Computed values

PBE0-D3(BJ)/SMD//B3LYP-D4 with 12 explicit outer waters predicts that the aqueous half-reaction [Cu(C5H7O2)2(H2O)] + e⁻ ⇌ [Cu(C5H7O2)2]⁻ + H2O (ligand, in any protonation state: acetylacetonate) (remark: the method's mean absolute error on like measurements is 0.19 V) has a standard-state reduction potential referenced to SHE of -0.44 V. r2SCAN-D4/SMD//B3LYP-D4 with 12 explicit outer waters gives the reduction [WOF$_4$(OH)]⁻ + H⁺ + e⁻ = [WOF$_4$(H$_2$O)]⁻ in aqueous solution (remark: the method's mean absolute error on like measurements is 0.30 V) a standard-state reduction potential referenced to SHE of -0.43 V.